{"formula": "InGa₂PSb₂", "sg": "Cm", "case": "(010) surface, 8.5 Å film", "xc": "LDA", "calculated minimum direct band gap [eV]": 0.960}
{"formula": "Ag₂In₅Sn", "sg": "Cm", "xc": "r2SCAN", "density of states within about 0.2 eV of the Fermi energy [states/eV per atom]": 0.359}
{"formula": "Ru5Pt2", "sg": "Immm", "case": "(010) surface, 3.8 Å film", "xc": "r2SCAN", "average nearest-neighbor distance ⟨d_NN⟩ [Å]": 2.532, "vertical distance between the film's topmost and bottommost nuclei [Å]": 1.944, "shortest nearest-neighbor distance [Å]": 2.489}
{"formula": "Ca₂CuNiSi₄", "sg": "Imm2", "xc": "HISS", "volume [Å3/atom]": 17.8}